At the transition-state theory on ωB97M-V//r²SCAN+rVV10 level, tricarbonyl(trimethylenemethane)ruthenium adsorbed on a full inhibitor layer of CF3COOH (bound by CF3COOH + OH* → C2O2F3* + H2O; 3.4 per nm²) on amorphous SiO2 with 4.1 OH/nm² (at a gas pressure of 10 Pa, in a 1.45 nm² simulation cell) (remark: not checked against measurements; one patch of a glass that a learned potential made; the slab has a lower form; with estimated vibrations) shows a log10 of the equilibrium fractional coverage by the intact molecule at 250 °C, ignoring reactions of -8.5. At the transition-state theory on optB88-vdW//r²SCAN+rVV10 level, tetrakis(dimethylamido)hafnium adsorbed on a full inhibitor layer of acetylacetone (enol) (bound by Hacac + NH2* → C5H7O2* + NH3; 3.4 per nm²) on amorphous Si3N4 with 4.3 NH2 and 4.3 NH per nm² (1.16 nm² cell, gas at 10 Pa) (remark: not checked against measurements; one patch of a glass that a learned potential made; the slab has a lower form; with estimated vibrations) shows a log10 of the equilibrium fractional coverage by the intact molecule at 250 °C, ignoring reactions of -8.8.